Crystal; Symmetry; Functional; Remark; Net magnetic moment [μB/atom]; expt.
FeCo4; I4/m; r2SCAN; -; 2.1; Fe0.2Co0.8 (alloy): saturation moment per atom 1.95 μB
Bi7MnV8O32; P1; r2SCAN; the magnetic order is undecided; 0.1; -
NbPd4Pt4; I4/mmm; r2SCAN; -; 0.0; -
Pd2Au5Zn; P4mm; r2SCAN; -; 0.0; -
LaBiV2O8; I-4m2; HSE06; -; 0.0; -
In26CN27; F-43m; r²SCANh; -; 0.0; -
Ag8Cu8Hg7CoGe8S32; I-4; r2SCAN; -; 0.0; -
Ni4Au2Si7; C2/m; r²SCAN+rVV10; -; 0.0; -
Ta4CoBe; I422; r2SCAN; -; 0.0; -
Cd31TiO16Te16; C2; r2SCAN; the magnetic order is undecided; 0.0; -
HfSnF6; Fm-3m; r²SCAN0; -; 0.0; -
Sr3LaAl3TaO12; Amm2; r2SCAN; the magnetic order is undecided; 0.0; -